DFT results

## FrLuS2 (P63/mmc), (11-20) surface, 6.0 Å film
hybrid DFT (HSE06) results
calculated E_g^dir: 2.626 eV

## AgBi2S3Cl (P21/m), (010) surface plane, 4.0 Å film
HSE06@PBE results
calculated E_g^dir: 2.504 eV